DFT results

Calculations on AgMgVO₄ [I4̄] with r²SCAN yield an elastic constant (C11) of 78.0 GPa, an elastic constant (C12) of 45.2 GPa, an elastic constant (C13) of 55.6 GPa, an elastic constant (C33) of 79.9 GPa, an elastic constant (C44) of 17.5 GPa and an elastic constant (C66) of 17.8 GPa.